Computed values

Calculations on IrAl (CsCl prototype), Σ3 (112)[1-10] symmetric tilt grain boundary, P on Al site (one solute atom per 0.88 nm²) with PBEsol (remark: not checked against measurements) yield a segregation energy from a substitutional site in bulk IrAl (negative if bound) (most stable site) of -0.94 eV.